CdI2-type tin diselenide, -1.5% biaxial strain in the (0001) plane
functional: HSE06@PBE
calculated E<sub>g</sub>^dir: 1.758 eV
measured: unstrained SnSe2 (CdI2 type, P-3m1): smallest direct gap 1.62 eV (single crystal, 300 K, forbidden direct transitions, optical absorption edge)

Ga3AlPAs3 (Amm2), +0.8% uniaxial strain along [010]
functional: DFT (PBE)
longest Al–X distance (X = first-shell neighbor): 2.462 Å
average strain perpendicular to the loading direction: -0.177 %

AuAlSSe (R3m)
functional: PET-OMat-S (machine-learned potential)
mean atomic volume: 19 A^3/atom

tetragonal FeCu<sub>2</sub>GeTe<sub>4</sub> (I-42m, no. 121), at 4 GPa
functional: DFT (PBE)
average DOS within approximately ±0.2 eV of the Fermi level: 0.417 states/eV per atom
spin polarisation in the vicinity of the Fermi level: -27.72 %
max. atomic spin moment m<sub>s</sub>: 2.663 μ_B